Simulation summary

TaRbSCl4 (C2) by r²SCAN+D3(BJ) -> mean distance from the Cl site to its first shell of neighbours 2.366 Å
OsCs2O2Cl4 (C2/m) by r²SCAN -> mean distance from the Cl site to its first shell of neighbours 2.404 Å
CaPdCl5 (C2/c) by r²SCAN -> mean distance from the Cl site to its first shell of neighbours 2.462 Å